Calculated properties

r2SCAN meta-GGA gives the neutral point defect Ca_Pb in Pb4CaS5 in I4/m, #87 (40-atom cell, chemical potentials of the pure elements) a ΔEf of -3.47 eV.
OFR2 gives a neutral Ru vacancy (next to 6 Ru and 8 Ta) in Ta2Ru3 in I4/mmm (25-atom cell, Ru-rich) (remark: doubtful: it includes the strain energy of another functional's geometry) a ΔEf of 1.77 eV.
HSE06 hybrid DFT gives the neutral point defect Nb_Ta in Ru3NbTaTi in P4mm, #99 (24-atom cell, chemical potentials of the pure elements) (remark: doubtful: it includes the strain energy of another functional's geometry) a ΔEf of 0.41 eV.
DFT (PBEsol) gives the neutral point defect V_La in Fe2LaKO6 in P4/mmm, #123 (40-atom cell, chemical potentials of the pure elements) a ΔEf of 11.32 eV.
r2SCAN meta-GGA gives a neutral Ga-on-Sb antisite in Ti7Nb3Ga3Sb3 in P-62m (32-atom cell, from the pure elements) a ΔEf of 0.09 eV.
r2SCAN meta-GGA gives the neutral point defect As_In (site 2 of 3) in Al3In3PAs5 in P1, #1 (36-atom cell, chemical potentials of the pure elements) a ΔEf of 2.14 eV.
HSE06 hybrid DFT predicts that the neutral point defect V_Y in FeYB in P4/nmm, #129 (24-atom cell, chemical potentials of the pure elements) (remark: doubtful: it includes the strain energy of another functional's geometry) has a ΔEf of 3.34 eV.
r2SCAN meta-GGA predicts that neutral antisite vanadium on the Si sublattice in VSr3Si2O8 in P-3m1, #164 (42-atom cell, chemical potentials of the pure elements) (remark: doubtful: the run may have ended in a false, metastable or unconverged electronic or spin state) has a ΔEf of 2.09 eV.
DFT (PBEsol) gives a neutral Sb-on-In antisite (site 6 of 8) in In8P5Sb3 in Pm (32-atom cell, from the pure elements) a ΔEf of 1.49 eV.
HSE06 hybrid DFT predicts that the neutral point defect V_Si (8-fold site) in Zn4AuCa2Si3 in P-4m2, #115 (30-atom cell, chemical potentials of the pure elements) (remark: doubtful: it includes the strain energy of another functional's geometry) has a ΔEf of 1.19 eV.
optB88-vdW gives the neutral point defect Ge_Rh (5-fold site) in Rh5Ge7 in I4mm, #107 (Ge-rich limit, 36-atom supercell) (remark: doubtful: it includes the strain energy of another functional's geometry) a ΔEf of 2.66 eV.
DFT (PBEsol) predicts that the neutral point defect Cu_Au (next to 4 Au and 8 Cu) in Cu5Au3 in Cmmm, #65 (Cu-rich limit, 32-atom supercell) has a ΔEf of -0.02 eV.